Calculated properties

ZnMgTe2 (space group P-4m2), biaxially strained by +1.6% in the (110) plane
functional: PBE+D3(BJ)
hole mass (harmonic mean over directions): 0.277 m_e

molybdenum monoarsenide (space group P63/mmc)
functional: DFT-LDA
density of states within about 0.2 eV of the Fermi level: 0.520 states/eV per atom
mean Fermi velocity: 5.190 10⁵ m/s

Ge4SSe2Te (space group Pm)
functional: rev-vdW-DF2
lattice constant a: 4.450 Å
lattice constant b: 3.920 Å
lattice constant c: 11.07 Å
density: 5.231 g/cm³
mean distance to the nearest neighbour: 2.559 Å
β of the conventional cell: 90.63 °

C14 Mn2Ti
functional: GGA-PBEsol
density: 7.171 g/cm³
mean distance to the nearest neighbour: 2.441 Å
lattice constant a: 4.674 Å
lattice constant c: 7.721 Å
mean distance from the Mn site to its 6 nearest neighbours: 2.359 Å
experiment: a = 4.82 Å (hP12)

In3AgAu (space group C2)
functional: MACE-MPA-0 (machine-learned potential)
remark: without LO-TO splitting
highest zone-center phonon frequency: 132 cm-1

PtHfSi (space group F-43m), uniaxial [001] strain of +1%
functional: GGA-PBE
energy relative to the unstrained cell: 0.723 meV/atom
uniaxial stress, positive in tension: 1.261 GPa

AlCu2Co (space group P4/mmm)
functional: MACE-MPA-0 (machine-learned potential)
elastic constant C11: 128.4 GPa
elastic constant C12: 153.8 GPa
elastic constant C13: 130.9 GPa
elastic constant C33: 183.7 GPa
elastic constant C44: 99.21 GPa

CuAsH4 (space group Cmmm)
functional: GGA-PBE
density of states at the Fermi level: 0.169 states/eV per atom

Ag2CuSn (space group Pmm2), +2% uniaxial strain along [010]
functional: SevenNet-l3i5 (machine-learned potential)
energy relative to the unstrained cell: 0.614 meV/atom
uniaxial stress, positive in tension: 0.510 GPa

GaInTe2 (space group P-3m1)
functional: PET-OMAD-S+D3(BJ) (machine-learned potential)
volume: 30.3 Å³/atom

molybdenum mononitride (space group P63/mmc), uniaxial [0001] strain of +0.8%
functional: r²SCAN
energy relative to the unstrained cell: 1.239 meV/atom
uniaxial stress, positive in tension: 5.045 GPa

CsCl-type ruthenium monosilicide (space group Pm-3m)
functional: r²SCAN
longitudinal speed of sound in a polycrystal: 7.116 km/s
transverse speed of sound in a polycrystal: 3.682 km/s
elastic Debye temperature: 530.9 K